Simulation summary

According to ωB97M-V//ωB97X-D3(BJ), the product adduct of the vapor-phase abstraction step ReF6 + SiH3 → ReF5 + SiH3F (S = 1) (remark: not checked against measurements; strong spin-orbit coupling is left out) has an enthalpy at 298 K relative to the separated reactants of -331.8 kJ/mol. According to HSE06 on r2SCAN+rVV10 geometries, wurtzite-type AlN with gadolinium substituted on 8.33% of the cation sites (ε = -1% (biaxial), (0001) film, Al44Gd4N48 SQS supercell, collective wurtzite-to-wurtzite inversion via the layered-hexagonal geometry) (remark: 4f levels left out) has a calculated band gap (at the transition state) of 3.66 eV. At the transition-state theory on r2SCAN+rVV10 level, the reaction HfCl4 → HfCl3* + Cl* at a full inhibitor layer of (dimethylamino)trimethylsilane (bound by SiMe3(NMe2) → SiC3H9* + C2H6N*; 1.3 per nm²) on bare (001) face of TiSi2 in the C54 structure (Strukturbericht notation) (1.57 nm² supercell, gas pressure 10 Pa) (remark: not checked against measurements; from a constrained structure, not a true saddle; the inhibitors move aside, over an unknown barrier; the slab has a lower form; the top may be a constrained point on the way into the layer; with estimated vibrations) shows a log10 of the prefactor of the reaction from the adsorbed state in s⁻¹ (250 °C) of 13.5 and a log10 of the rate constant of the reaction from the adsorbed state in s⁻¹ (250 °C) of 11.0. At the r2SCAN+rVV10 level, the reaction pyrrole → NC4H4* + H* (by N-H scission) on clean (110) surface of tungsten (1.13 nm² surface unit cell) shows a N-H distance at the transition state (a bond that the reaction breaks) of 1.37 Å and a lower bound on the transition state's imaginary frequency of 1362 cm-1. At the LAK on r2SCAN geometries level, β-Ga2O3 (C2/m) with substitutional Cl_O at a concentration of 1.6×10²¹ cm⁻³ (2.78% of O sites) (periodic supercell, dopant charge state q = 0, site next to 3 Ga (1 on tetrahedral sites), undoped r2SCAN cell parameters, site point group m, SOC not included) (remark: the same calculation in HSE06 missed its lab check) shows a Fermi level above the valence band edge of 4.589 eV, a rise of the absorption edge of 1.357 eV, an optical effective mass of the electrons of 0.487 m_e and a unscreened plasma energy of 2.12 eV. According to PBE0-D3(BJ), the gas-phase reaction Ir(C5Me5)(cod) + H2 → IrH(cod) + C5Me5H (cod: 1,5-cyclooctadiene) (remark: not checked against measurements) has a reaction enthalpy at 298 K of 247.7 kJ/mol and a reaction entropy at 298 K and 1 bar of 84 J/(mol K). According to HSE06 hybrid DFT, the Au interstitial (Au_i) in baddeleyite-type hafnium dioxide (charge +2, spin 1/2, about Ci symmetry, nucleus: Hf with 7 O at 2.02 to 2.32 Å, 3.32 Å from the atom with the most spin, mean of 2 alike) (remark: hardly checked against measurements for such a metal; this charge is never the stable one; the isotropic part lacks core polarization) has a principal ¹⁷⁷Hf hyperfine value (smallest in size) of -3.18 MHz, a principal ¹⁷⁷Hf hyperfine value (middle in size) of -3.35 MHz and a principal ¹⁷⁷Hf hyperfine value (largest in size) of -3.60 MHz. According to ωB97M-V/SMD//B3LYP-D4 with 12 explicit outer waters, the dissociation of [Y(OH)2(H2O)5]⁺ into [Y(OH)3(H2O)4] and H⁺ in aqueous solution (remark: this method missed its lab check; the method's mean absolute error on like measurements is 1.6 log units) has a pKa at 25 °C of 10.6 and a standard Gibbs energy of reaction at 25 °C of 60.6 kJ/mol.